Simulation summary

orthorhombic RhPdP [No. 62], (102) slab by DFT (r2SCAN) -> surface energy 1.57 J/m²
monoclinic LiAgGa₂O₄ [No. 7], (010) slab by DFT (r2SCAN) -> surface energy 1.16 J/m²
MnFeSi2 [P21], (11-1) surface by DFT (r2SCAN) -> surface energy 2.01 J/m²
rhombohedral NiPt₃Al₄ [No. 146], (101̄1) slab, alternative termination, non-spin-polarized by DFT (r2SCAN) -> surface energy 1.67 J/m²
orthorhombic CuNb₂₉N₅₀ [No. 38], (010) slab by DFT (r2SCAN) -> surface energy 0.81 J/m²
wulfenite (lead(II) molybdate), (001) slab by DFT (r2SCAN) -> surface energy 0.32 J/m²
Rb2BaAu4 [I-42d], (310) surface by DFT (r2SCAN) (remark: may be polar) -> surface energy 0.32 J/m²
orthorhombic W₃IrB₃ [No. 63], (114) slab by DFT (r2SCAN) -> surface energy 2.64 J/m²
Ba16W7ReO39N [Cm], (20-1) surface by DFT (r2SCAN) -> surface energy 0.50 J/m²
orthorhombic SrNb₂Se₄ [No. 35], (010) slab by r2SCAN+rVV10 -> surface energy 0.89 J/m²
rhombohedral ScSbO₃ [No. 160], (101̄1) slab by DFT (r2SCAN) -> surface energy 0.70 J/m²
Sc3Ti2Ge3 [Pnma], (100) surface by DFT (r2SCAN) -> surface energy 1.52 J/m²
triclinic Ag₂BiBr₂F₃ [No. 2], (001) slab by DFT (r2SCAN) (remark: perhaps lowered by a distortion) -> surface energy 0.16 J/m²
orthorhombic ordered In₀.₅Ga₀.₅As [No. 31], (100) slab by r2SCAN+rVV10 -> surface energy 0.73 J/m²
monoclinic Ca₄AlTaO₈ [No. 14], (111) slab by DFT (r2SCAN) -> surface energy 1.06 J/m²
rhombohedral Mg₈Si₇PoF₄₈ [No. 148], (101̄1) slab by DFT (r2SCAN) -> surface energy 0.93 J/m²